Calculated properties

Task: estimate the MACE-MPA-0 (machine-learned potential) result for trigonal Sr$_2$NiCu$_3$Si$_2$ (P3m1, trigonal).
Answer: formation energy from the elements -0.35 eV per atom

Task: estimate the HSE03 result for the (11$\bar{2}$0) surface plane of rhombohedral HfTaVC$_2$ (R3m, rhombohedral) (7.8 Å film).
Answer: electronic density of states near the Fermi level (within about 0.2 eV) 0.384 states/eV per atom

Task: estimate the r2SCAN+SOC result for rhombohedral Mg$_4$Pt$_2$PdAu (R$\bar{3}$m, rhombohedral) (remark: doubtful: it includes the strain energy of another functional's geometry).
Answer: formation energy from the elements -0.75 eV per atom

Q: What does HSE12s give for the (100) surface plane of orthorhombic PtAl$_3$ (Pnma, orthorhombic) (13.7 Å film) (remark: doubtful: it includes the strain energy of another functional's geometry)?
A: The surface energy per unit area is 1.66 J/m².

Task: estimate the r2SCAN result for a neutral Ni vacancy (site 2 of 4) in La2Ni9Si (Cmmm) (36-atom cell).
Answer: electronic density of states near the Fermi level (within about 0.4 eV) 0.860 states/eV per atom

Q: What does r2SCAN give for cubic WSTe (F$\bar{4}$3m, cubic)?
A: The electronic density of states near the Fermi level (within about 0.4 eV) is 0.640 states/eV per atom.

Task: estimate the r2SCAN result for cubic MgNi$_3$B (Pm$\bar{3}$m, cubic).
Answer: lattice constant a 3.826 Å

Q: What does r2SCAN give for CdSn5S6 (C2/m)?
A: The calculated energy gap is 0.35 eV.